Calculated properties

According to LAK ΔSCF on r²SCAN geometries, a Zn atom (neighbours O at 1.95, 2.01 and 2.04 Å; H at 1.59 Å; nearest metal Zn at 2.71 Å; 1.59 Å from the defect) at interstitial H (charge -1; as H on metal; nearest metals Zn at 1.6 Å, Zn at 2.0 Å, In at 2.7 Å, Ga at 2.8 Å and Zn at 3.1 Å) in InGaZnO4 (amorphous, quench rate = 270 K/ps) (remark: not checked against measurements; a learned potential made the glass; usually not the lowest form at this charge; includes a lasting rearrangement of the glass; without the cell's charged background, about 0.2 eV higher per unit of positive charge) has a ΔBE(Zn 2p) relative to the Zn mean in the defect-free film of -0.17 eV.